crystal	system	functional	remark	result
amorphous Hf2Si2O5N2	Hf on Si's site, mean over sites, Fermi level at the valence band's top, against hcp Hf and Si	r2SCAN meta-GGA	the same calculation in HSE06 failed its lab check in oxides; a learned potential made the glass	formation energy of the +1 charge state -0.82 eV; formation energy of the 0 charge state -0.69 eV; formation energy of the -1 charge state 2.44 eV
amorphous Al2O3	Ga on Al's site, mean over sites, Fermi level at the valence band's top, against α-Ga and fcc Al	r2SCAN meta-GGA	the same calculation in HSE06 failed its lab check; a learned potential made the glass	formation energy of the +1 charge state 3.27 eV; formation energy of the 0 charge state 3.10 eV; formation energy of the -1 charge state 7.76 eV; formation energy of the -2 charge state 11.11 eV
amorphous SiO2	Ce on Si's site, mean over sites, Fermi level at the valence band's top, against fcc Ce and Si	r2SCAN meta-GGA	the same calculation in HSE06 failed its lab check; a learned potential made the glass	formation energy of the +1 charge state -0.39 eV; formation energy of the 0 charge state -0.32 eV; formation energy of the -1 charge state 3.76 eV
In0.1429Ga0.1429Zn0.1429O0.5714 glass	N_i, site-averaged, EF at the VBM, chemical potential referenced to molecular N2	r2SCAN meta-GGA	the same calculation in HSE06 failed its lab check; a learned potential made the glass	formation energy of the +1 charge state 2.05 eV; formation energy of the 0 charge state 3.08 eV; formation energy of the -1 charge state 4.56 eV; formation energy of the -2 charge state 7.14 eV; formation energy of the -3 charge state 9.08 eV
amorphous Si2N2O	Cl on N's site, mean over sites, Fermi level at the valence band's top, against Cl2 molecules and N2 molecules	HSE06 hybrid DFT	this method failed its lab check in oxides; a learned potential made the glass; a lower structure may be missing	formation energy of the +2 charge state -0.33 eV; formation energy of the 0 charge state 3.56 eV; formation energy of the -1 charge state 7.20 eV
Al0.2857Mg0.1429O0.5714 glass	Cl_O, mean across sites, Fermi energy at the valence band edge, with molecular Cl2 and molecular O2 as reference states	r2SCAN meta-GGA	the same calculation in HSE06 failed its lab check; a learned potential made the glass	formation energy of the +1 charge state 1.35 eV; formation energy of the 0 charge state 5.42 eV; formation energy of the -1 charge state 8.95 eV
Zr0.3333O0.6667 glass	C_i, site average, EF − EV = 0, C reference: graphite	r2SCAN meta-GGA	the same calculation in HSE06 failed its lab check; a learned potential made the glass	formation energy of the -2 charge state 10.01 eV; formation energy of the -3 charge state 13.80 eV; formation energy of the -4 charge state 16.43 eV
Te0.3333O0.6667 glass	Cl_O, mean across sites, Fermi energy at the valence band edge, with molecular Cl2 and molecular O2 as reference states	r2SCAN meta-GGA	the same calculation in HSE06 failed its lab check; a learned potential made the glass	formation energy of the +1 charge state -0.09 eV; formation energy of the 0 charge state 2.12 eV; formation energy of the -1 charge state 3.74 eV
amorphous Si3N4	Ag on Si's site, mean over sites, Fermi level at the valence band's top, against fcc Ag and Si	r2SCAN meta-GGA	the same calculation in HSE06 failed its lab check in oxides; a learned potential made the glass	formation energy of the 0 charge state 7.94 eV; formation energy of the -1 charge state 8.35 eV; formation energy of the -2 charge state 9.42 eV; formation energy of the -3 charge state 11.38 eV
Ga0.4O0.6 glass	Hf_Ga, site average, EF = 0 at the VBM, chemical potentials from hcp Hf and alpha-Ga	r2SCAN meta-GGA	the same calculation in HSE06 failed its lab check; a learned potential made the glass	formation energy of the +1 charge state -5.95 eV; formation energy of the -1 charge state 0.26 eV
La0.1818Si0.1818O0.6364 glass	P_Si, average over sites, Fermi level at the valence band maximum, elemental references black phosphorus and silicon	r2SCAN meta-GGA	the same calculation in HSE06 failed its lab check; a learned potential made the glass	formation energy of the +1 charge state -0.81 eV; formation energy of the 0 charge state 3.22 eV; formation energy of the -1 charge state 6.34 eV
Hf0.3333O0.6667 glass	F_i, site-averaged, EF at the VBM, chemical potential referenced to molecular F2	r2SCAN meta-GGA	the same calculation in HSE06 failed its lab check; a learned potential made the glass	formation energy of the 0 charge state -1.25 eV; formation energy of the -1 charge state -0.97 eV